Calculated properties

* NaCa$_{3}$CeV$_{3}$O$_{13}$ in #4: r2SCAN+U magnetization M 0.00 μB/atom
* RbTbS$_{2}$ in #166: hybrid DFT (HSE06) (remark: 4f levels left out) theoretical smallest direct gap 3.91 eV, theoretical band gap with SOC 3.15 eV
* ThVN$_{3}$ in #62, no spin: DFT (r2SCAN) ΔE$_{f}$ -1.45 eV atom⁻¹
* Ta$_{6}$Au$_{2}$C$_{3}$ in #166: DFT (r2SCAN) calculated density 15.74 g/cm^3, energy above the convex hull of competing phases 12 meV atom⁻¹, cohesive energy per atom 7.55 eV atom⁻¹, N(E$_{F}$) 0.31 per eV per atom
* HfGe$_{2}$O$_{6}$ in #136: DFT (r2SCAN) calculated density 7.46 g/cm^3, energy above the convex hull of competing phases 104 meV atom⁻¹, cohesive energy per atom 5.85 eV atom⁻¹
* NH$_{4}$MgF$_{3}$ in #140, face: (0 0 1): DFT (r2SCAN) average surface energy γ$_{avg}$ of the Wulff particle 0.54 J/m2, proportion of the equilibrium particle surface occupied by the dominant facet type 34 %, equilibrium crystal shape (ECS) flatness 1, elongation of the Wulff shape 1.09, sphericity of the equilibrium crystal shape 0.92, formation energy E$_{f}$ of 5 nm NPs -1.872 eV atom⁻¹
* Nb$_{4}$P$_{2}$N$_{3}$ in #164: DFT (r2SCAN) shear modulus μ 137 GPa, elastic modulus 348 GPa
* MgHf(BO$_{3}$)$_{2}$ in #148: r2SCANh theoretical band gap 6.51 eV
* (100)-oriented Y$_{7}$Ni$_{22}$ surface in #225: DFT (r2SCAN) surface energy 1.84 J/m2
* HfZr$_{2}$TiSi$_{6}$Se$_{2}$ in #51: DFT (r2SCAN) compression modulus 92 GPa
* ScCo3B in Pm-3m: DFT (r2SCAN) (remark: the magnetic order is undecided) magnetization M 0.07 μB/atom
* (211)-oriented RaRh$_{2}$P$_{4}$ surface in #139: DFT (r2SCAN) surface energy 0.65 J/m2